When Cl substituting for O in amorphous Al2O3 sandwiched between Ru(0001) electrodes (distance to the outermost electrode plane 8.4 Å, interface 1, in am-Al2O3, coordination 3 Al, sheet density 10.5×10¹³ cm⁻²) is calculated with HSE06 (remark: one site in one model; includes another atom's leaving its site; run without spin), the charge state at the electrode's Fermi level is 1 e, the number of Bader electrons that the electrode gains from the defect is 0.35, the length of the Cl atom's shortest bond, to Al is 2.250 Å and the Bader charge of the Cl atom is -0.85 e.
When substitutional C at the O site in an amorphous HfO2 stack between TiN(001) electrodes (distance to the outermost electrode plane 8.3 Å, interface 1, in am-HfO2, coordination 3 Hf, sheet density 8.6×10¹³ cm⁻²) is calculated with LAK (remark: one site in one model), the charge state at the electrode's Fermi level is -2 e, the number of Bader electrons that the electrode gains from the defect is -0.94 and the Bader charge of the C atom is -2.04 e.
When Al on Hf's site in a stack of amorphous HfO2 and amorphous SiO2 between TiN(001) electrodes with 1.7 more O per nm² (9.3 Å from the electrode's outer plane at interface 1 (with the amorphous HfO2) and 2.9 Å from the boundary between the oxides, in the amorphous HfO2, at a site bonded to 7 O, 8.6×10¹³ per cm²) is calculated with HSE06 (remark: one site in one model; the charge is unsure), the charge state at the electrode's Fermi level is -1 e.